Simulation summary

Calculations on NaAu<sub>3</sub>TiS<sub>4</sub> [P-43m, No. 215] with PBEsol yield a Hill shear modulus of 17.25 GPa, a Young's modulus E in the Hill approximation of 46.61 GPa, a stiffness matrix element C11 of 84.60 GPa, a stiffness matrix element C12 of 35.96 GPa and a stiffness matrix element C44 of 13.67 GPa. Calculations on BaMgF<sub>2</sub> [R-3m, No. 166] with PET-MAD-S 1.6 (machine-learned potential) yield a Hill shear modulus of 17.33 GPa, a Young's modulus E in the Hill approximation of 46.51 GPa, a stiffness matrix element C11 of 68.98 GPa, a stiffness matrix element C12 of 40.23 GPa, a stiffness matrix element C13 of 37.46 GPa and a stiffness matrix element C33 of 72.88 GPa.